First-principles data

According to r2SCAN, YScIrO6 [No. 163] (600 K) has a lattice thermal conductivity (kL) of 3.5 W m-1 K-1, a lattice thermal conductivity κl in the absence of isotopic disorder of 3.5 W m-1 K-1, a κL at 100 nm grain size of 2.7 W m-1 K-1, a phonon thermal diffusivity Dph of 1.1 mm²/s, an isochoric heat capacity Cv of 3.02 MJ/(m³ K) and a heat-capacity-weighted anharmonic linewidth (% of frequency) of 3.4. At the r2SCAN level, V2O3(SeO4)2 [No. 15] (300 K) shows a lattice thermal conductivity κL in the a direction of 3.4 W m-1 K-1, a lattice thermal conductivity along the b axis of 2.5 W m-1 K-1 and a lattice thermal conductivity κl in the c direction of 2.5 W m-1 K-1. At the r2SCAN level, Ca2RhSnO6 [No. 14] (600 K) shows a lattice thermal conductivity κL in the a direction of 3.6 W m-1 K-1, a lattice thermal conductivity along the b axis of 3.8 W m-1 K-1 and a lattice thermal conductivity κl in the c direction of 3.5 W m-1 K-1. At the r2SCAN level, Ca5VN5 [No. 57] (600 K) shows a lattice thermal conductivity (kL) of 2.5 W m-1 K-1, a lattice thermal conductivity κl in the absence of isotopic disorder of 2.5 W m-1 K-1, a κL at 100 nm grain size of 2.2 W m-1 K-1, a phonon thermal diffusivity Dph of 0.98 mm²/s, an isochoric heat capacity Cv of 2.54 MJ/(m³ K) and a heat-capacity-weighted anharmonic linewidth (% of frequency) of 4.5. At the r2SCAN level, B2 RhAl [Pm-3m] (at 600 K) (remark: metallic, and in good metals electrons carry most of the heat; by r2SCAN, their part is 170 W/(m K) at 300 K; the lattice part leaves out scattering by electrons, so may be too high) shows a lattice thermal conductivity (kL) of 11 W m-1 K-1, a lattice thermal conductivity κl in the absence of isotopic disorder of 11 W m-1 K-1, a κL at 100 nm grain size of 8.0 W m-1 K-1, a phonon thermal diffusivity Dph of 3.5 mm²/s, an isochoric heat capacity Cv of 3.04 MJ/(m³ K) and a heat-capacity-weighted anharmonic linewidth (% of frequency) of 1.6. At the r²SCAN+rVV10 level, KHg2O2I [No. 180] (300 K) shows a lattice thermal conductivity (kL) of 1.1 W m-1 K-1, a lattice thermal conductivity κl in the absence of isotopic disorder of 1.1 W m-1 K-1, a κL at 100 nm grain size of 1.1 W m-1 K-1, a phonon thermal diffusivity Dph of 0.75 mm²/s, an isochoric heat capacity Cv of 1.51 MJ/(m³ K) and a heat-capacity-weighted anharmonic linewidth (% of frequency) of 5.0. At the r2SCAN level, Tb2SiO4Se [Pbcm] (at 600 K) shows a lattice thermal conductivity κL in the a direction of 1.4 W m-1 K-1, a lattice thermal conductivity along the b axis of 2.1 W m-1 K-1 and a lattice thermal conductivity κl in the c direction of 1.3 W m-1 K-1. According to r2SCAN, NdZnAsO [No. 129] (300 K) has a lattice thermal conductivity (kL) of 6.1 W m-1 K-1, a lattice thermal conductivity κl in the absence of isotopic disorder of 6.2 W m-1 K-1, a κL at 100 nm grain size of 4.3 W m-1 K-1, a phonon thermal diffusivity Dph of 3.0 mm²/s, an isochoric heat capacity Cv of 2.03 MJ/(m³ K) and a heat-capacity-weighted anharmonic linewidth (% of frequency) of 1.9. According to r²SCAN+U, Mn2ZrGe4O12 [No. 125] (300 K) has a lattice thermal conductivity (kL) of 4.0 W m-1 K-1, a lattice thermal conductivity κl in the absence of isotopic disorder of 4.1 W m-1 K-1, a κL at 100 nm grain size of 2.8 W m-1 K-1, a phonon thermal diffusivity Dph of 1.6 mm²/s, an isochoric heat capacity Cv of 2.53 MJ/(m³ K) and a heat-capacity-weighted anharmonic linewidth (% of frequency) of 2.2. At the r2SCAN level, AgCrTiS4 [I212121] (at 300 K) shows a lattice thermal conductivity κL in the a direction of 2.5 W m-1 K-1, a lattice thermal conductivity along the b axis of 2.4 W m-1 K-1 and a lattice thermal conductivity κl in the c direction of 2.0 W m-1 K-1. According to r2SCAN, Sr2PN3 [No. 64] (600 K) has a lattice thermal conductivity (kL) of 3.4 W m-1 K-1, a lattice thermal conductivity κl in the absence of isotopic disorder of 3.4 W m-1 K-1, a κL at 100 nm grain size of 2.5 W m-1 K-1, a phonon thermal diffusivity Dph of 1.3 mm²/s, an isochoric heat capacity Cv of 2.59 MJ/(m³ K) and a heat-capacity-weighted anharmonic linewidth (% of frequency) of 3.0. According to r2SCAN, Ca3AlP3 [No. 64] (300 K) has a lattice thermal conductivity (kL) of 2.9 W m-1 K-1, a lattice thermal conductivity κl in the absence of isotopic disorder of 2.9 W m-1 K-1, a κL at 100 nm grain size of 2.0 W m-1 K-1, a phonon thermal diffusivity Dph of 1.8 mm²/s, an isochoric heat capacity Cv of 1.60 MJ/(m³ K) and a heat-capacity-weighted anharmonic linewidth (% of frequency) of 1.9. According to r²SCAN+rVV10, Ga3AsSe3 [No. 8] (300 K) has a lattice thermal conductivity (kL) of 8.1 W m-1 K-1, a lattice thermal conductivity κl in the absence of isotopic disorder of 8.4 W m-1 K-1, a κL at 100 nm grain size of 4.8 W m-1 K-1, a phonon thermal diffusivity Dph of 5.0 mm²/s, an isochoric heat capacity Cv of 1.61 MJ/(m³ K) and a heat-capacity-weighted anharmonic linewidth (% of frequency) of 0.78. According to r²SCAN+U, CrMoF6 [No. 148] (300 K) has a lattice thermal conductivity κL in the a direction of 9.8 W m-1 K-1, a lattice thermal conductivity along the b axis of 9.8 W m-1 K-1 and a lattice thermal conductivity κl in the c direction of 14 W m-1 K-1. At the r2SCAN level, CaNb2O3(PO4)2 [No. 15] (600 K) shows a lattice thermal conductivity κL in the a direction of 2.3 W m-1 K-1, a lattice thermal conductivity along the b axis of 1.6 W m-1 K-1 and a lattice thermal conductivity κl in the c direction of 2.0 W m-1 K-1. At the r²SCAN+rVV10 level, Ba2SrIn2As4 [No. 12] (600 K) shows a lattice thermal conductivity κL in the a direction of 0.71 W m-1 K-1, a lattice thermal conductivity along the b axis of 1.2 W m-1 K-1 and a lattice thermal conductivity κl in the c direction of 0.66 W m-1 K-1. According to r²SCAN+rVV10, suredaite (PbSnS3) (300 K) has a lattice thermal conductivity (kL) of 1.7 W m-1 K-1, a lattice thermal conductivity κl in the absence of isotopic disorder of 1.7 W m-1 K-1, a κL at 100 nm grain size of 1.3 W m-1 K-1, a phonon thermal diffusivity Dph of 1.1 mm²/s, an isochoric heat capacity Cv of 1.63 MJ/(m³ K) and a heat-capacity-weighted anharmonic linewidth (% of frequency) of 2.7. According to r²SCAN+rVV10, AsP3 [No. 6] (600 K) has a lattice thermal conductivity (kL) of 4.8 W m-1 K-1, a lattice thermal conductivity κl in the absence of isotopic disorder of 4.8 W m-1 K-1, a κL at 100 nm grain size of 4.2 W m-1 K-1, a phonon thermal diffusivity Dph of 2.1 mm²/s, an isochoric heat capacity Cv of 2.25 MJ/(m³ K) and a heat-capacity-weighted anharmonic linewidth (% of frequency) of 2.8. At the r²SCAN+U level, SrMnO3 [No. 20] (300 K) shows a lattice thermal conductivity κL in the a direction of 3.1 W m-1 K-1, a lattice thermal conductivity along the b axis of 3.3 W m-1 K-1 and a lattice thermal conductivity κl in the c direction of 3.5 W m-1 K-1. According to r²SCAN+U, ZnFeSi2O6 [No. 15] (300 K) has a lattice thermal conductivity (kL) of 5.3 W m-1 K-1, a lattice thermal conductivity κl in the absence of isotopic disorder of 5.3 W m-1 K-1, a κL at 100 nm grain size of 3.9 W m-1 K-1, a phonon thermal diffusivity Dph of 2.1 mm²/s, an isochoric heat capacity Cv of 2.47 MJ/(m³ K) and a heat-capacity-weighted anharmonic linewidth (% of frequency) of 2.1. According to r2SCAN, RuAsO4 [I41md] (at 300 K) has a lattice thermal conductivity κL in the a direction of 12 W m-1 K-1, a lattice thermal conductivity along the b axis of 12 W m-1 K-1 and a lattice thermal conductivity κl in the c direction of 18 W m-1 K-1. According to r²SCAN+rVV10, Mn2Ga2Se5 [No. 164] (300 K) has a lattice thermal conductivity κL in the a direction of 4.0 W m-1 K-1, a lattice thermal conductivity along the b axis of 4.0 W m-1 K-1 and a lattice thermal conductivity κl in the c direction of 0.85 W m-1 K-1. At the r2SCAN level, cubic antiperovskite Ca3BiN (300 K) shows a lattice thermal conductivity (kL) of 5.1 W m-1 K-1, a lattice thermal conductivity κl in the absence of isotopic disorder of 5.2 W m-1 K-1, a κL at 100 nm grain size of 3.8 W m-1 K-1, a phonon thermal diffusivity Dph of 3.1 mm²/s, an isochoric heat capacity Cv of 1.63 MJ/(m³ K) and a heat-capacity-weighted anharmonic linewidth (% of frequency) of 2.1. At the r2SCAN level, SrVO3Cl [Pnma] (at 300 K) shows a lattice thermal conductivity κL in the a direction of 1.4 W m-1 K-1, a lattice thermal conductivity along the b axis of 4.2 W m-1 K-1 and a lattice thermal conductivity κl in the c direction of 1.5 W m-1 K-1.